DFT results

r2SCAN+SOC gives the neutral Pt vacancy (V(Pt)) (site 2 of 4) in tetragonal Pt₉TaY₂ [P4/mmm] (24-atom cell) an electronic density of states near the Fermi level (within about 0.4 eV) of 0.374 states/eV per atom. DFT-LDA predicts that Zr2Ti2VN5 [R-3m] has an electronic density of states near the Fermi level (within about 0.4 eV) of 0.501 states/eV per atom. BEEF-vdW gives Si substituting for As in ScAsTe [P4/nmm] (1 in 8) an electronic density of states near the Fermi level (within about 0.4 eV) of 0.331 states/eV per atom. r2SCAN-L gives orthorhombic SnNiCoSb [Pmma] an electronic density of states near the Fermi level (within about 0.4 eV) of 0.649 states/eV per atom. GGA-PBEsol predicts that a substitutional Ti impurity at the Zr site (Ti(Zr)) in tetragonal FeMnZrP₂ [I4̄m2] (1 in 5) has an electronic density of states near the Fermi level (within about 0.4 eV) of 0.689 states/eV per atom. HSE predicts that orthorhombic Cu₂CrV₆Ti₆ [Fmmm] has an electronic density of states near the Fermi level (within about 0.4 eV) of 0.856 states/eV per atom and an energy of mixing ΔE_mix (reference states: Ti₂V₂Cu and Ti₂V₂Cr, both in space group I4/mmm) of 11.88 meV per atom. MS-B86bl predicts that tetragonal Au₂NpSi₂ [I4/mmm] has an electronic density of states near the Fermi level (within about 0.4 eV) of 1.021 states/eV per atom, a spin polarisation of the electronic states near the Fermi level of 74.55 % and a largest single-site spin moment (m_max) of 3.736 μ_B. r²SCAN gives orthorhombic FeTiSi [Pnma] an electronic density of states near the Fermi level (within about 0.4 eV) of 0.413 states/eV per atom. HISS predicts that a neutral Si-on-C antisite defect (Si(C)) in cubic Sc₃SiC [Pm3̄m] (35-atom cell) has an electronic density of states near the Fermi level (within about 0.4 eV) of 0.372 states/eV per atom. DFT-LDA gives a substitutional N impurity at the O site (N(O)) (site 4 of 8) in monoclinic V₂WNbO₈ [Cm] (1 in 24) an electronic density of states near the Fermi level (within about 0.4 eV) of 0.444 states/eV per atom, a spin polarisation of the electronic states near the Fermi level of 62.58 %, a total magnetization of the cell of 12.48 μ_B and a largest single-site spin moment (m_max) of 1.831 μ_B. HSE predicts that a substitutional Si impurity at the Sb site (Si(Sb)) (site 1 of 2) in cubic CoMnSb [Fm3̄m] (1 in 8) has an electronic density of states near the Fermi level (within about 0.4 eV) of 0.324 states/eV per atom, a spin polarisation of the electronic states near the Fermi level of 9.74 %, a total magnetization of the cell of 39.03 μ_B and a largest single-site spin moment (m_max) of 3.926 μ_B. SCAN+rVV10 predicts that Ti2AlO [P63/mmc] has an electronic density of states near the Fermi level (within about 0.4 eV) of 0.579 states/eV per atom. r²SCAN predicts that a substitutional In impurity at the Al site (In(Al)) in L12 Al₃Ti [Pm3̄m] (1 in 24) has an electronic density of states near the Fermi level (within about 0.4 eV) of 0.522 states/eV per atom. HSE predicts that a substitutional Cl impurity at the O site (Cl(O)) in rhombohedral Zr₃O [R3̄c] (1 in 8) has an electronic density of states near the Fermi level (within about 0.4 eV) of 0.398 states/eV per atom. DFT-LDA predicts that a substitutional Pt impurity at the Ge site (Pt(Ge)) in Heusler Co₂FeGe [Fm3̄m] (1 in 8) has an electronic density of states near the Fermi level (within about 0.4 eV) of 1.196 states/eV per atom, a spin polarisation of the electronic states near the Fermi level of -62.33 %, a total magnetization of the cell of 41.22 μ_B and a largest single-site spin moment (m_max) of 2.697 μ_B. r²SCAN gives a neutral P-on-Ni antisite defect (P(Ni)) in tetragonal Ni₂UP₂ [I4/mmm] (25-atom cell) an electronic density of states near the Fermi level (within about 0.4 eV) of 0.804 states/eV per atom, a spin polarisation of the electronic states near the Fermi level of 24.13 %, a total magnetization of the cell of 12.06 μ_B and a largest single-site spin moment (m_max) of 2.083 μ_B.